Calculated properties

[r²SCAN] Yb5Cu2Cd in I4/mcm, No. 140, Cd_{Yb} (q = 0) (14-fold site), periodic cell with 32 atoms (remark: doubtful: the average over energy may be far from the value at the Fermi level itself, and can even change the other way): N(E) within ~0.4 eV of EF = 5.791 states/eV per atom